DFT results

Formula, Space group, System, Functional, Remark, Result
CoNi2Cu, "R3m, No. 160", -, DFT (PBEsol), -, N(E) within ~0.2 eV of E_F 1.087 states/eV per atom; avg. Fermi velocity v_F 2.830 10⁵ m/s; spin polarization near E_F -66.62 %; largest local magnetic moment (spin contribution) 1.642 Bohr magnetons
Cu3CTe, "Amm2, No. 38", -, PET-OMat-S (machine-learned potential), doubtful, formation energy per atom 0.59 eV/atom
Ga5AlP3As3, "Pm, No. 6", -, GLLB-SC, -, calculated band-gap energy 1.73 eV
Cd4Pb2SeS5, "P3m1, No. 156", -, DFT (PBE), doubtful, electron effective mass m* 0.82 m₀
Ba2ZnSb2, Ibam, -1% biaxial strain in the (001) plane, DFT (PBEsol), -, E(ε) − E(0) 1.971 meV per atom; avg. in-plane stress (+ = tension) -0.899 GPa
Ba4As3, "I-43d, No. 220", -, PET-OMat-S (machine-learned potential), -, volume per atom 36.4 Å³/atom
TiSiN, "I41md, No. 109", -0.8% (001) biaxial strain, DFT (PBE), -, volume per atom 11.3 Å³/atom
HgZnS2, P3m1, -, PET-OMat-S (machine-learned potential), without LO-TO splitting, maximum zone-center phonon frequency (no LO-TO splitting) 308 1/cm
Nb2RuIrO8, "Cmmm, No. 65", uniaxial strain ε = +3% along [010], DFT (PBE), -, N(E) within ~0.4 eV of E_F 0.491 states/eV per atom; spin polarization near E_F -29.08 %; largest local magnetic moment (spin contribution) 0.745 Bohr magnetons; E(ε) − E(0) 10.78 meV per atom; applied uniaxial stress (σ > 0 for tension) 10.10 GPa
Zn2SnGeO6, "R3, No. 146", -1.2% (0001) biaxial strain, DFT-LDA, -, calculated lowest direct bandgap 2.268 eV
scheelite SrWO4, I41/a, -4.5% biaxial strain in the (001) plane, SCAN, doubtful, electron effective mass m* 3.35 m₀
Pt3Al, Pm-3m, -1.5% uniaxial strain along [110], DFT (PBEsol), -, N(E) within ~0.2 eV of E_F 0.646 states/eV per atom; avg. Fermi velocity v_F 3.893 10⁵ m/s; E(ε) − E(0) 3.616 meV per atom; applied uniaxial stress (σ > 0 for tension) -5.104 GPa